[a mean-field microkinetic model on r²SCAN+rVV10//rev-vdW-DF2 (worse than guessing on published processes)] (EtCp)Ir(CHD)/O2/NH3 thermal ALD process for Ir on Ir(111), doses: 10 Pa for 2 s then 100 Pa for 10 s then 100 Pa for 10 s, with 5 s purges, chd: 1,3-cyclohexadiene (remark: this model missed its lab check; the model has no sink for the precursor's carbon, so any that stays limits growth; no sign that the precursor is stable): ALD window upper limit (scan range 50–400 °C) = 400 °C